DFT results

Task: estimate the r2SCAN ΔSCF on r2SCAN+rVV10 geometries result for a surface N atom (bonded to 3 Al, and to Si of the adsorbate; 0.2 Å above the adsorbate-free surface's top heavy atom) beside reacted SiHCl3 (split into Cl2HSi (on Al and N) and Cl (on Al)) on bare AlN (10-10) substrate (1.08 nm⁻² coverage) (remark: its lab check passed, but had no case like this; other products may be lower).
Answer: core-level N 1s binding energy (from the vacuum level of the adsorbate-free surface, calibrated to one measured line) 402.50 eV, core-level N 1s binding-energy shift (relative to the substrate's own line) 1.39 eV, initial-state part of the N 1s shift (relative to the substrate's own line) 1.19 eV and final-state (screening) part of the N 1s shift (relative to the substrate's own line) 0.20 eV

Task: estimate the PBE0-D3(BJ) on r2SCAN+rVV10 geometries result for the reaction Ge-Se + NH3 → Ge-NH2 + H-Se of one molecule with one Ge-Se bond in GeSe (amorphous) (for a single 2.43 Å bond selected for its low transition-state energy, attacked Ge coordinated by 2 Se and 2 Ge, leaving Se by 2 Ge, Ge–Se–Ge angle 94°) (remark: the same calculation in r2SCAN+rVV10 missed its lab check on reaction energies; a learned potential made the glass; other bonds change too).
Answer: reaction energy (from the free gas and the empty glass, negative if favourable) 0.52 eV

Task: estimate the RPBE on rescaled rev-vdW-DF2 geometries result for the TaSi2(10-12) slab with one Rh atom substituted at the Ta site 1.2 Å below its Si-terminated surface (remark: the same calculation in rev-vdW-DF2 missed its lab check on pure metals).
Answer: substitution energy (Rh taken from solid Rh, Ta returned to solid Ta) -0.15 eV and segregation energy (from the like site 4.2 Å deep, negative if this site is favored) -1.00 eV

Q: What does harmonic transition-state theory on rev-vdW-DF2 give for the reaction Al(C2H5)3* → Al(C2H5)2* + C2H5* on Al-terminated RuAl(100) precovered with 2.5 (EtCp) per nm² (simulation cell of 1.61 nm² in the surface plane) (remark: this method missed its lab check on clean surfaces' barriers; the barrier may be far too high, as the path may not begin at the reactant's lowest pose; the layer rearranges into a higher form than its reference, and a lower one may exist; the search may have missed a lower arrangement of the layer; any barrier to entering the layer is left out; no saddle, and the path may rise further; may be too fast, as any rise to the separated fragments isn't counted)?
A: The log10 of the reaction probability per collision from the gas (300 °C, if the layer doesn't block it) is -9.4.

Q: What does r2SCAN+rVV10 give for a loss peak (mostly the O-H stretch of hydrogen-bonded OH bonded to Si) in the infrared difference spectrum (after less before, reacting groups only, field normal to the surface, 20 cm-1 line width) of the step O-MoCl4* + H2O → O-MoCl3(OH)* + HCl (earlier: MoCl5 binds at O-H and loses Cl as HCl) on α-cristobalite SiO2(101) surface with 4.9 single silanol groups per nm² (lateral cell size 1.6 nm²) (remark: such values missed their lab check in r2SCAN+rVV10; the product may have lower forms)?
A: The harmonic wavenumber is 3633 cm-1.

Task: estimate the DFT-r2SCAN result for the C-C pair (C_Si–C_Si) in 3C-silicon carbide (F-43m) (ground-state structure at each charge state q) (remark: not checked against measurements).
Answer: lowest principal value of the elastic dipole (positive if it expands the crystal) (charge +2, Fermi level at the valence band top) -27.8 eV, middle principal value of the elastic dipole (positive if it expands the crystal) (charge +2, Fermi level at the valence band top) -25.5 eV and highest principal value of the elastic dipole (positive if it expands the crystal) (charge +2, Fermi level at the valence band top) -7.9 eV

Task: estimate the HSE06 on r2SCAN geometries result for ZnTe (F-43m) with Sb on 6.25% of the Te sites (1.1×10²¹ cm⁻³) (periodic array of neutral dopants, at the undoped r2SCAN+rVV10 lattice, no spin-orbit coupling) (remark: not checked against measurements).
Answer: spectral weight kept by the unfolded band (at the Fermi surface) 67 %, share of the band on Sb (at the Fermi surface) 20 % and share of the band on the replaced atom before doping (at the Fermi surface) 5.3 %

Q: What does rev-vdW-DF2//r2SCAN+rVV10 give for the reaction HBr(g) → HBr(surface, split or whole) on Si(111) surface, reconstructed (2×2) with adatoms and rest atoms and initially bare, after adsorbing 5.9 HBr per square nanometre (lateral cell area of 1.53 nm²) (remark: r2SCAN+rVV10 missed its lab check on metals; a rebuilt layer, which a real surface needn't reach)?
A: The mean reaction energy (from zero up to this coverage) is -2.13 eV and the mean reaction energy (from 3.9 per nm² up to this coverage) is -1.21 eV.

Q: What does DFT-HSE06 give for an O vacancy near the interface of SiO2 on Si0.75Ge0.25(110) strained to Si (2.4 Å into the amorphous SiO2 from interface 1, at a site bonded to 2 Si) (remark: one site in one model; one charge is only metastable; not converged with the cell's size; this method missed its lab check)?
A: The transition level above valence band of Si0.75Ge0.25 (+2/0) is -1.22 eV, the transition level below conduction band of Si0.75Ge0.25 (+2/0) is 2.11 eV, the transition level above valence band of amorphous SiO2 (+2/0) is 2.60 eV and the transition level below conduction band of amorphous SiO2 (+2/0) is 4.88 eV.

Task: estimate the r2SCAN with semicore states result for an In atom (bonded to 5 O at 2.04 to 2.31 Å) in a-InGaO (In:Ga = 3:1) (no defects, quench #7) (remark: such values missed their lab check, which had only other elements; a learned potential made the glass; the sign means little, as η is near 1).
Answer: quadrupole coupling C_Q of ¹¹⁵In -170 MHz

Task: estimate the r2SCAN molecular dynamics result for one impact of a neutral 50 eV Ar atom on bare Si0.5Ge0.5(100)-p(2×2) with asymmetric dimers (incident along the normal, aimed at a point 0.1 Å from the highest atom, which is Ge, on a line that passes 0.09 Å from Ge at the top and 1.84 Å from Ge 1.7 Å below the top, slab at 0 K, depths below the host's highest atom, negative above it) (remark: one trajectory, not a mean).
Answer: distance from the projectile to its nearest atom (at 0.8 fs) 3.87 Å, distance from the projectile to its nearest atom (at 5 fs) 3.22 Å, distance from the projectile to its nearest atom (at 9.2 fs) 2.57 Å, distance from the projectile to its nearest atom (at 13.5 fs) 1.93 Å, distance from the projectile to its nearest atom (at 18.2 fs) 1.36 Å and distance from the projectile to its nearest atom (at 19.3 fs) 1.31 Å

Q: What does r2SCAN+rVV10 give for a free-standing (101) film of 10 cation layers cut from rutile (P42/mnm) GeO2 (bare) (remark: not checked against measurements; the k-mesh can miss a band edge)?
A: The electron affinity (from the bulk band edge, mean of both faces) is 5.29 eV.

Task: estimate the transition-state theory on rev-vdW-DF2//r2SCAN+rVV10 result for the ligand transfer F* + BBr3 → Br* + BFBr2, which hands Br to a top Sc atom (originally bonded to 5 F) on ScF3(100) at its fivefold site (1.62 nm² cell) (remark: r2SCAN+rVV10 missed its lab check on barriers; a higher saddle may lie on the way; a lower path may exist; the products lie above the transition state; the saddle covers only a later part of the step).
Answer: log10 of the rate constant of crossing the barrier in s⁻¹ (from the adsorbed state, 150 °C) 9.5, log10 of the rate constant of crossing the barrier in s⁻¹ (from the adsorbed state, 250 °C) 10.1 and log10 of the rate constant of crossing the barrier in s⁻¹ (from the adsorbed state, 350 °C) 10.6

Q: What does DFT-r2SCAN give for a regular Si-Si bond with added 2 H near the interface of SiO2 on Si0.5Ge0.5(001) strained to Si (1.6 Å into the Si0.5Ge0.5 from interface 1) (remark: one site in one model; shallow levels aren't counted; includes a wider rearrangement of the stack; its depth differs with its charge)?
A: The stable charge across the gap of Si0.5Ge0.5 is 0.00 e.

Q: What does r2SCAN ΔSCF on r2SCAN+rVV10 geometries give for a Ti atom (in I3Ti; bonded to 3 I, and to 3 N of the surface) of the adsorbed product of the step N-H* + TiI4 → N-TiI3* + HI on (111) face of TiN with NH filling all positions of the missing next nitrogen layer (1.08 nm⁻² coverage) (remark: its lab check passed, but had no case like this; an idealized termination; the product may have lower forms; less sure for a transition metal in a compound)?
A: The core-level Ti 2p3/2 binding-energy shift (relative to the substrate's own line) is 0.75 eV, the initial-state part of the Ti 2p3/2 shift (relative to the substrate's own line) is 0.72 eV and the final-state (screening) part of the Ti 2p3/2 shift (relative to the substrate's own line) is 0.03 eV.

Q: What does DFT-r2SCAN give for InGaZnO4 (R3m) with V on 11.1% of the Ga sites (1.4×10²¹ cm⁻³) (crystal with Ga and Zn in separate layers, periodic array of neutral dopants, at the undoped r2SCAN lattice, site symmetry m) (remark: not checked against measurements; another form is close in energy, and other methods may prefer it)?
A: The magnetic moment per dopant is 1.93 μB, the mean linear lattice strain if the cell were freed is 0.107 %, the lattice strain along c if the cell were freed is 0.133 %, the lattice strain perpendicular to c if the cell were freed is 0.094 %, the linear lattice strain per dopant density is 0.78 Å³ and the calculated change in the band gap from the dopants' lattice strain alone is -0.013 eV.

Q: What does DD-r2SCAN give for a C substitutional on La in A-lanthanum oxide (total magnetic moment 1 μB for q = 0 and 0 μB for q = -1, metastable configuration at q = 0) (remark: it has rearranged away from the named sites; one charge is never the lowest (negative U))?
A: The transition level above valence band (0/-1) is 3.14 eV and the transition level below conduction band (0/-1) is 2.89 eV.

Q: What does transition-state theory with Eckart tunneling on r2SCAN-D4//ωB97X-D3(BJ) give for the protonolysis reaction Hf(OH)2Cl2(g) + H2O(g) → Hf(OH)3Cl(g) + HCl(g) (remark: the same calculation in ωB97M-V missed its lab check on rates)?
A: The log10 of the rate constant in cm³ molecule⁻¹ s⁻¹ (100 °C, high-pressure limit) is -15.3, the log10 of the rate constant in cm³ molecule⁻¹ s⁻¹ (200 °C, high-pressure limit) is -14.8, the log10 of the rate constant in cm³ molecule⁻¹ s⁻¹ (300 °C, high-pressure limit) is -14.5 and the log10 of the rate constant in cm³ molecule⁻¹ s⁻¹ (400 °C, high-pressure limit) is -14.2.

Q: What does optB88-vdW//rev-vdW-DF2 give for SiH3SiH2SiH2 on Si-terminated tetragonal WSi2(112) with 14.5 preadsorbed F atoms per nm² (simulation cell of 1.24 nm² in the surface plane) (remark: the same calculation in rev-vdW-DF2 missed its lab check on clean surfaces; the surface itself rearranges; the layer rearranges into a higher form than its reference, and a lower one may exist; the layer has a lower arrangement that the search missed; may include a further rebuilding of the surface)?
A: The formation energy (against SiH4(g) and H2(g)) is -0.33 eV and the change in adsorption energy from the clean surface (positive if weaker) is 0.77 eV.

Task: estimate the harmonic transition-state theory on rev-vdW-DF2 result for Ni(NO)* → Ni* + NO* on the Al-terminated (10-11) surface of Ni2Al3 (remark: this method missed its lab check on barriers).
Answer: log10 of the backward rate constant in s⁻¹ (300 °C, per site at unit coverages) 1.9

Task: estimate the ωB97M-V//ωB97X-D3(BJ) result for the gas-phase protolysis TaH3Cp2 + CH3OH → TaH2(CH3O)Cp2 + H2 (remark: this method missed its lab check on activation energies).
Answer: activation enthalpy at 298 K (from separated reactants, singlet path) 124.0 kJ/mol

Q: What does RPBE//rev-vdW-DF2 give for the reaction AlCl3* → AlCl2* + Cl* on Al-terminated γ-TiAl(110) precovered with 6.6 I per nm² (simulation cell of 1.37 nm² in the surface plane) (remark: the barrier may be far too high, as the path may not begin at the reactant's lowest pose; the surface itself rearranges; may include a further rebuilding of the surface; any barrier to entering the layer is left out)?
A: The energy of the transition state relative to the gas-phase reactant is 1.06 eV.

Task: estimate the PBE0-D3(BJ)/SMD//B3LYP-D4 with 12 explicit outer waters result for the electrode half-reaction [WO2Cl(OH)(H2O)2] + H⁺ + e⁻ = [WOCl(OH)2(H2O)2] in water (remark: the method's mean absolute error on like measurements is 0.19 V).
Answer: standard reduction potential vs SHE -0.32 V

Task: estimate the DFT-r2SCAN result for a Ga atom (bonded to 4 O; 2.26 Å from the defect) at interstitial H (charge +1; as a hydroxyl; nearest metals Ga at 2.3 Å, Zn at 2.3 Å, Zn at 2.7 Å, Ga at 2.8 Å and In at 3.0 Å) in low-density a-InGaZnO4 (ρ = 5.53 g/cm³) (remark: not checked against measurements; a learned potential made the glass; without the cell's charged background, about 0.2 eV higher per unit of positive charge; with the core hole its sign may differ).
Answer: initial-state Ga 1s binding-energy shift (relative to its element's mean in the defect-free film) 0.15 eV and initial-state Ga 1s binding-energy shift (relative to the same atom without the defect) 0.33 eV